Formula, Case, Functional, Remark, Result
a-In-Zn-O (cation ratio In:Zn = 5:1), "In atom (bonded to 6 O; 3.45 Å from the defect) at interstitial H (charge +1; as a hydroxyl; nearest metals In at 2.6 Å, In at 2.6 Å, In at 2.6 Å, In at 2.8 Å and In at 3.4 Å)", LAK on r2SCAN geometries, "such values missed their lab check, which had only other elements; a learned potential made the glass", quadrupole coupling constant C_Q of ¹¹⁵In 162 MHz
In2O3 in the amorphous phase, "In atom (bonded to 6 O; 3.70 Å from the defect) at an O vacancy holding one H (charge +1; as H on metal; the missing O was bonded to 4 In; nearest metals In at 2.3 Å, In at 2.4 Å, In at 2.5 Å, In at 2.6 Å and In at 3.5 Å)", HSE06 on r2SCAN geometries, "such values missed their lab check, which had only other elements; a learned potential made the glass", quadrupole coupling constant C_Q of ¹¹⁵In -210 MHz
"amorphous multicomponent oxide with In, Ga and Zn cations in a mole ratio of 3:2:1", "In atom (bonded to 6 O; 3.80 Å from the defect) at interstitial H (charge +1; as a hydroxyl; nearest metals Zn at 2.3 Å, Ga at 2.4 Å, In at 2.6 Å, Ga at 3.0 Å and In at 3.0 Å)", r2SCAN, "such values missed their lab check, which had only other elements; a learned potential made the glass", quadrupole coupling constant C_Q of ¹¹⁵In 358 MHz; ηQ 0.73
a-In-Ga-O (cation ratio In:Ga = 2:1), "In atom (bonded to 6 O; 3.32 Å from the defect) at an O vacancy holding one H (charge -1; as H on metal; the missing O was bonded to 2 In and 2 Ga; nearest metals In at 1.9 Å, Ga at 2.1 Å, In at 2.2 Å, Ga at 2.3 Å and Ga at 3.4 Å)", r2SCAN, "such values missed their lab check, which had only other elements; a learned potential made the glass; it may ionize in a larger cell; metals trap two of the electrons, and in HSE06 such forms are almost never as stable as charge +1; includes a lasting rearrangement of the glass", quadrupole coupling constant C_Q of ¹¹⁵In -155 MHz; ηQ 0.60
a-In-Zn-O (cation ratio In:Zn = 1:1), "In atom (bonded to 5 O; 3.73 Å from the defect) at interstitial H (charge +1; as a hydroxyl; nearest metals Zn at 2.5 Å, In at 2.6 Å, In at 2.6 Å, In at 2.7 Å and In at 3.1 Å)", LAK on r2SCAN geometries, "such values missed their lab check, which had only other elements; a learned potential made the glass; includes a lasting rearrangement of the glass", quadrupole coupling constant C_Q of ¹¹⁵In 279 MHz
"amorphous multicomponent oxide with In, Ga and Zn cations in a mole ratio of 2:3:1", "In atom (bonded to 4 O; to 5 O without the defect; 2.75 Å from the defect) at an O vacancy holding one H (charge +1; as H on metal; the missing O was bonded to 2 In and 2 Ga; nearest metals Ga at 1.9 Å, In at 2.3 Å, Ga at 2.5 Å, In at 2.8 Å and Ga at 3.6 Å)", r2SCAN, "such values missed their lab check, which had only other elements; a learned potential made the glass", quadrupole coupling constant C_Q of ¹¹⁵In 207 MHz; ηQ 0.55
a-In-Zn-O (cation ratio In:Zn = 2:1), "In atom (bonded to 5 O at 2.02 to 2.22 Å), defect-free, quenched sample 4", LAK on r2SCAN geometries, "such values missed their lab check, which had only other elements; a learned potential made the glass", quadrupole coupling constant C_Q of ¹¹⁵In -212 MHz
amorphous In-Ga-Zn oxide (In:Ga:Zn = 4:1:1), "In atom (neighbours O at 2.07, 2.13, 2.17, 2.18, 2.33 and 2.45 Å; nearest metal Ga at 3.00 Å; 3.94 Å from the defect) at interstitial H (charge +1; as a hydroxyl; nearest metals Ga at 2.3 Å, Ga at 2.6 Å, In at 2.7 Å, Zn at 3.2 Å and In at 3.2 Å)", HSE06 on r2SCAN geometries, "such values missed their lab check, which had only other elements; a learned potential made the glass; the sign means little, as η is near 1", quadrupole coupling constant C_Q of ¹¹⁵In 248 MHz; ηQ 0.99
a-In-Ga-O (cation ratio In:Ga = 1:2), "In atom (bonded to 5 O; to 6 O without the defect; 2.40 Å from the defect) at an O vacancy (charge +2; the missing O was bonded to 2 In and 1 Ga; nearest metals Ga at 2.1 Å, In at 2.2 Å, In at 2.4 Å, Ga at 2.9 Å and Ga at 3.4 Å)", LAK on r2SCAN geometries, "such values missed their lab check, which had only other elements; a learned potential made the glass", quadrupole coupling constant C_Q of ¹¹⁵In 213 MHz
amorphous In-Ga-Zn oxide (In:Ga:Zn = 1:4:1), "In atom (bonded to 5 O; to 6 O without the defect; 3.90 Å from the defect) at an O vacancy holding one H (charge -1; as H on metal; the missing O was bonded to 1 In, 2 Ga and 1 Zn; nearest metals Ga at 1.7 Å, Zn at 2.1 Å, In at 2.3 Å, Ga at 2.6 Å and Ga at 3.4 Å)", HSE06 on r2SCAN geometries, "such values missed their lab check, which had only other elements; a learned potential made the glass; metals trap two of the electrons, and in HSE06 such forms are almost never as stable as charge +1; includes a lasting rearrangement of the glass", quadrupole coupling constant C_Q of ¹¹⁵In -262 MHz
"amorphous multicomponent oxide with In, Ga and Zn cations in a mole ratio of 3:1:1", "In atom (neighbours O at 2.07, 2.07, 2.11, 2.19 and 2.22 Å; nearest metal Zn at 3.06 Å; 2.64 Å from the defect) at interstitial H (charge +1; as a hydroxyl; nearest metals In at 2.6 Å, Ga at 2.7 Å, In at 2.7 Å, In at 2.8 Å and In at 2.8 Å)", r2SCAN, "such values missed their lab check, which had only other elements; a learned potential made the glass", quadrupole coupling constant C_Q of ¹¹⁵In -179 MHz; ηQ 0.22
a-InGaZnO4 at a low density of 5.53 g/cm³, "In atom (bonded to 5 O; 3.30 Å from the defect) at an O vacancy with one H 2.2 Å away (charge -1; as H on metal; the missing O was bonded to 2 In and 1 Ga; the metals nearest to the vacant site are In at 1.4 Å, In at 1.9 Å, Ga at 2.9 Å, Zn at 3.0 Å and Ga at 3.1 Å)", LAK on r2SCAN geometries, "such values missed their lab check, which had only other elements; a learned potential made the glass; it may ionize in a larger cell; metals trap two of the electrons, and in HSE06 such forms are almost never as stable as charge +1; the sign means little, as η is near 1", quadrupole coupling constant C_Q of ¹¹⁵In 104 MHz